According to WC, LaPd<sub>2</sub>Ge<sub>2</sub> (space group I4/mmm, tetragonal) has a density of states within about 0.2 eV of the Fermi level of 0.560 states/eV per atom. According to LDA+SOC, hexagonal close-packed Os has a density of states within about 0.2 eV of the Fermi level of 0.607 states/eV per atom and a mean Fermi velocity of 7.619 10⁵ m/s. At the PBEsol level, TlGaSTe (space group Fmmm, orthorhombic) shows a density of states within about 0.2 eV of the Fermi level of 0.242 states/eV per atom. According to PBEsol, Sc<sub>3</sub>NSe<sub>3</sub> (space group P-62m, hexagonal) (under uniaxial strain of -1.5% in the [11-20] direction) has a density of states within about 0.2 eV of the Fermi level of 0.071 states/eV per atom, an energy relative to the unstrained cell of 1.646 meV/atom and a uniaxial stress, positive in tension of -1.719 GPa. According to revTPSS, Ru (under 4 GPa) has a density of states within about 0.2 eV of the Fermi level of 0.763 states/eV per atom and a mean Fermi velocity of 7.022 10⁵ m/s. According to PBEsol, hcp Nb (space group P6<sub>3</sub>/mmc, hexagonal) has a density of states within about 0.2 eV of the Fermi level of 1.353 states/eV per atom and a mean Fermi velocity of 4.925 10⁵ m/s. At the PBE level, CoRhAsBi (space group P3m1, trigonal) shows a density of states within about 0.2 eV of the Fermi level of 0.720 states/eV per atom and a mean Fermi velocity of 4.418 10⁵ m/s. At the rSCAN level, NbAu2 (space group P6/mmm) (at 3 GPa) shows a density of states within about 0.2 eV of the Fermi level of 0.286 states/eV per atom. As measured, TiYO3 (Pnma) has an ordered moment of 0.77 μB (powder, for Ti, low temperature, neutron diffraction). At the AM05 level, TiYO<sub>3</sub> (space group P3m1, trigonal) shows a density of states within about 0.2 eV of the Fermi level of 0.468 states/eV per atom, a spin polarisation near the Fermi level of 77.67 % and a largest spin moment on one atom of 0.658 μB. According to PBEsol, InGaNAs (space group P3m1, trigonal) (under uniaxial strain of +3% in the [0001] direction) has a density of states within about 0.2 eV of the Fermi level of 0.125 states/eV per atom, an energy relative to the unstrained cell of 7.641 meV/atom and a uniaxial stress, positive in tension of 4.513 GPa. According to optB88-vdW+U, rutile-type TaO<sub>2</sub> has a density of states within about 0.2 eV of the Fermi level of 0.405 states/eV per atom. Measurements on unstrained CuZn (B2, Pm-3m) find a C12 of 110 GPa (single crystal, 298 K). Measurements on unstrained CuZn (Pm-3m) find a shear modulus of 36.9 GPa (298 K, Hill average of single-crystal elastic constants, ultrasonic) and a C11 of 129 GPa. Measurements on unstrained CuZn (bcc) find a Young's modulus of 98.067 GPa (polycrystal). At the WC level, CuZn (space group Pm-3m, cubic) (lattice parameters set to AuZn values) shows a density of states within about 0.2 eV of the Fermi level of 0.282 states/eV per atom, a mean Fermi velocity of 13.15 10⁵ m/s, a shear modulus (Hill average) of 13.31 GPa, a Young's modulus (Hill average) of 35.31 GPa, an elastic constant C11 of 36.01 GPa and an elastic constant C12 of 32.83 GPa.